Calculated properties

Q³ α-cristobalite SiO2(101) surface (4.9 SiOH nm⁻²), band of the antisymmetric Si-O stretch of O bonded to La and two Si (mixed with the Si-O stretch of O bonded to La and Si; one mode per cell) at the reacting site before the step La-O-H* + Hf(NMe2)4 → La-O-Hf(NMe2)3* + HNMe2 (earlier: LaCp3 binds at O-H and loses Cp as CpH, then H2O replaces the grafted group's Cp with OH, releasing CpH (twice)), in-plane cell area of 1.6 nm² by r²SCAN+rVV10 (remark: such values missed their lab check in r2SCAN+rVV10; other bonds also changed, which the equation doesn't show) → vibrational frequency in the harmonic approximation 1050 cm^-1, harmonic freq. (deuterated, H → D) 1048 cm^-1